Computed values

formula  space group  system  functional  remark  result  measured
Hf2Sn  I4/mmm  -  r²SCAN  -  lowest Γ-point phonon frequency excluding acoustic modes (imaginary reported as negative) 146.3 cm^-1  -
ScZn$_{2}$NiB  P4/mmm  -  SevenNet-0 (machine-learned potential)  -  bulk modulus 160 GPa  -
HfZrTi$_{2}$Ta$_{4}$Ge$_{4}$  Amm2  at 16 gigapascals  HSE06  -  mean atomic volume 16.3 Å³ per atom  -
Mg$_{3}$Ge$_{2}$ZnO$_{6}$  Pm  -  rVV10  -  hole eff. mass (directional harmonic avg.) 2.378 mₑ  -
NiB  Pnma  -  HSE06  doubtful: it includes the strain energy of another functional's geometry  heat of formation -0.22 eV/atom  NiB (orthorhombic, Cmcm): formation enthalpy = -46.4 kJ/mol (298 K)
MnCoNiAl  F-43m  -  WC  -  D(E) averaged from about 0.2 eV below to about 0.2 eV above E$_{F}$ 0.601 states/eV per atom; average band velocity magnitude at E$_{F}$ 3.539 10⁵ m/s; spin polarization P close to the Fermi level -17.22 %; highest spin moment of any atom 2.993 μB  -
Zn3CdAs8  P-3m1  -  LDA  -  mean atomic volume 18.7 Å³ per atom  -
Zr2V3Ir  R-3m  -  rSCAN  -  D(E) averaged from about 0.2 eV below to about 0.2 eV above E$_{F}$ 0.560 states/eV per atom  -
HfGaAl$_{2}$  I4/mmm  -  PET-OMat-S (machine-learned potential)  -  bulk modulus 105 GPa  -
BaZnGe  P6$_{3}$/mmc  -  PBEsol  without LO-TO splitting  ω$_{max}$(Γ) 193 cm^-1  -
MnAl  P4/mmm  at 5 gigapascals  BEEF-vdW  -  total magnetic moment per atom 0.93 Bohr magnetons per atom  -
PdHgF6  R-3  -  PBEsol  -  m$_{e}$* 2.76 mₑ  -
orthorhombic HfNbW2C4 (hafnium niobium tungsten carbide)  Cmmm  -  optB88-vdW  -  heat of formation -0.37 eV/atom  -
CaScAg$_{2}$Pb$_{2}$  P-3m1  -  PET-OMat-S (machine-learned potential)  -  stiffness matrix element C44 18.83 GPa; ν$_{VRH}$ 0.312; v$_{L}$ (polycrystal) 3.030 km/s; polycrystalline transverse sound velocity 1.583 km/s; θ$_{D}$^el 180.7 K  -
HfRuI4Br2  C2/m  -  rVV10  -  mean atomic volume 33.5 Å³ per atom  -
BaSrY2Se6  Cm  -  PBEsol  -  low-frequency dielectric constant 14.7  -